Simulation summary

ωB97M-V//ωB97X-D3(BJ) run on reactant-side complex on the gas-phase pathway from HfI₄ + Si(OOH)(OSiH₃)₃ to Hf(OOSi(OSiH₃)₃)I3 + HI, singlet; second reactant: a molecular model of a hydroperoxide; surface modeled: silica (remark: not checked against measurements) finished: enthalpy relative to the separated reactants at 298 K = -85.7 kJ mol⁻¹
r2SCAN-D4//ωB97X-D3(BJ) run on product complex of the gas-phase ligand exchange Ir(EtCp)(chd) + Al(CH3)3 → Ir(CH3)(chd) + Al(EtCp)(CH3)2, singlet; chd: 1,3-cyclohexadiene (remark: not checked against measurements) finished: enthalpy relative to the separated reactants at 298 K = 3.4 kJ mol⁻¹
PW6B95-D3(BJ)//ωB97X-D3(BJ) run on reactant complex of the gas-phase abstraction Ni(dmap)2 + OH → Ni(CH3N(CH3)CH2C(CH3)O)(dmap) + H2O, doublet; dmap: 1-dimethylamino-2-propoxide (remark: not checked against measurements) finished: enthalpy relative to the separated reactants at 298 K = -135.0 kJ mol⁻¹
ωB97M-V//ωB97X-D3(BJ) run on product complex of the gas-phase ligand exchange MoCl4 + Al(N(CH3)2)3 → Mo(N(CH3)2)Cl3 + Al(N(CH3)2)2Cl, triplet spin state (remark: not checked against measurements) finished: enthalpy relative to the separated reactants at 298 K = -228.7 kJ mol⁻¹
r2SCAN-D4//ωB97X-D3(BJ) run on gas-phase pre-insertion complex of MoCl₅ and SiCl₂ leading to Mo(SiCl₃)Cl₄, multiplicity: doublet (remark: not checked against measurements) finished: enthalpy relative to the separated reactants at 298 K = -51.8 kJ mol⁻¹
ωB97M-V//ωB97X-D3(BJ) run on entrance-channel complex of the gas-phase CuI + HCl → CuHClI oxidative addition, 2S+1 = 1 (remark: not checked against measurements) finished: enthalpy relative to the separated reactants at 298 K = -67.4 kJ mol⁻¹
PBE0-D3(BJ)//ωB97X-D3(BJ) run on reactant complex of the gas-phase reaction Hf(CH3O)3Cp + SiH3NHSiH3 → Hf(N(SiH3)2)(CH3O)3 + CpH, singlet; second reactant: a molecular model of an imide bridge; surface modeled: silicon nitride (remark: not checked against measurements) finished: enthalpy relative to the separated reactants at 298 K = -27.3 kJ mol⁻¹
ωB97M-V//ωB97X-D3(BJ) run on the reactant complex of the gas-phase ligand exchange MoO2Cl2 + AlH3 → MoH(O)2Cl + AlH2Cl, singlet (remark: not checked against measurements) finished: enthalpy relative to the separated reactants at 298 K = -109.6 kJ mol⁻¹